Simulation summary

Y3CoO6 (space group R-3) was studied in r2SCAN meta-GGA, where its modulus of rigidity (G) equals 62 GPa and its E equals 165 GPa.
Within r2SCAN0, SrGa4O7 (space group C2/c) is found to have a total magnetic moment per atom of 0.00 μB/atom.